According to DFT (r2SCAN), Ag24Si7BO32 (R3) has a ρ of 6.66 g/cm3, a signed distance to the hull of all other phases (positive above) of 37 meV per atom, an atomisation energy per atom of 4.26 eV per atom and a total DOS at the Fermi energy of 0.37 per eV per atom.